First-principles data

Within r2SCAN, Co substituting for Al in Ag2Al2Se3Te (space group C2) (12.5% Co) is found to have a lattice constant a of 12.66 Å, a lattice constant b of 6.006 Å, a lattice constant c of 6.126 Å, a mean distance from the doped site to its 4 nearest neighbours of 2.416 Å and a change in volume per atom of -0.688 %.

The (11-20) surface of Cd3ZnS3Te (space group R3m) (8.3 Å film) was studied in PBEsol, where its surface energy equals 0.59 J/m2.

Vanadium on the Nb site in Nb$_{3}$Ga$_{2}$C (space group P4$_{1}$32, cubic) (sublattice concentration 1/12) was studied in rev-vdW-DF2 (remark: doubtful: it includes the strain energy of another functional's geometry), where its substitution energy equals 0.29 eV.

dititanium carbide (space group Pnma, orthorhombic) was studied in HSE06, where its calculated band gap equals 0.00 eV.

Ni on the Cu site (site 1 of 2) in Cu$_{3}$AsS$_{4}$ (space group Pmn2$_{1}$, orthorhombic) (sublattice concentration 1/12) was studied in PBEsol, where its density of states within about 0.4 eV of the Fermi level equals 0.315 states/eV per atom.

A neutral B antisite on the P site (next to 2 B) in Ga$_{3}$BNP$_{3}$ (space group Amm2, orthorhombic) (32-site supercell, all Δμ = 0 relative to the elemental phases) was studied in r2SCAN, where its defect formation energy equals 3.37 eV.

Si on the Sb site in Sr$_{2}$CdAsSb (space group Cmc2$_{1}$, orthorhombic) (sublattice concentration 1/6) was studied in optB88-vdW (remark: doubtful: it includes the strain energy of another functional's geometry), where its substitution energy equals 1.92 eV.

Within PBEsol, zinc tungstate (space group I4$_{1}$/a, tetragonal) is found to have a calculated band gap of 1.79 eV.